r2SCAN+rVV10 predicts that Cu₂In₄Se₇ (space group C2, #5) has a calculated bandgap of 0.34 eV. In experiments on CuIn2Se3.5 (phase not stated), the optical gap is 1.22 eV (ordered vacancy compound). Boltzmann equation in r2SCAN predicts that MoC (space group I41md) (temperature: 300) has an average relative linewidth ⟨Γ/ω⟩ at 300 K from the r2SCAN phonon Boltzmann equation of 0.10 % and a relative coherence contribution to the lattice thermal conductivity at 300 K (BTE, r2SCAN) of 0.00 %. r2SCAN, from the Fermi surface predicts that ReIr (space group Pmma, #51) has a ⟨ωp⟩ of 5.99 eV. r2SCAN+rVV10 gives CsTaB2O6 (space group Pmn21) a density of 4.97 g cm⁻³, an E_compound − E_competing phases of -9 meV per atom and a cohesive energy of 6.70 eV atom⁻¹.